First-principles data

[RPA on RPBE's orbitals, for r2SCAN's lowest face] L12 InMg3 (Pm-3m): E_surf (RPA) = 0.63 J/m2
[RPA on RPBE's orbitals, for r2SCAN's lowest face] sphalerite zinc selenide: E_surf (RPA) = 0.50 J/m2
[RPA on RPBE's orbitals, for r2SCAN's lowest face] Sc3MgN (Pm-3m): E_surf (RPA) = 1.32 J/m2
[RPA on RPBE's orbitals, for r2SCAN's lowest face] AlIrMgLi (F-43m): E_surf (RPA) = 1.17 J/m2
[RPA on RPBE's orbitals, for r2SCAN+rVV10's lowest face] TaB (Cmcm): E_surf (RPA) = 3.62 J/m2
[RPA on RPBE's orbitals, for r2SCAN's lowest face] AuHf2 (I4/mmm): E_surf (RPA) = 1.87 J/m2
[RPA on RPBE's orbitals, for r2SCAN's lowest face] Ni2Si (I4/mmm): E_surf (RPA) = 1.70 J/m2
[RPA on RPBE's orbitals, for r2SCAN's lowest face] HfGeSe (P4/nmm): E_surf (RPA) = 0.54 J/m2
[RPA on RPBE's orbitals, for r2SCAN+rVV10's lowest face] ZrTaC2 (R-3m): E_surf (RPA) = 1.99 J/m2
[RPA on RPBE's orbitals, for r2SCAN+rVV10's lowest face] Hf2B3 (Cmcm): E_surf (RPA) = 2.48 J/m2
[RPA on RPBE's orbitals, for r2SCAN's lowest face] AlZn2Sr2 (Immm): E_surf (RPA) = 0.65 J/m2
[RPA on RPBE's orbitals, for r2SCAN+rVV10's lowest face] TaScC (Pmmn): E_surf (RPA) = 1.51 J/m2
[RPA on RPBE's orbitals, for r2SCAN+rVV10's lowest face] GaHf2Sb3 (P-4m2): E_surf (RPA) = 1.05 J/m2
[RPA on RPBE's orbitals, for r2SCAN's lowest face] GaIrLa2 (Amm2): E_surf (RPA) = 0.94 J/m2
[RPA on RPBE's orbitals, for r2SCAN's lowest face] Ir2Ta2Sr (I4/mmm): E_surf (RPA) = 1.51 J/m2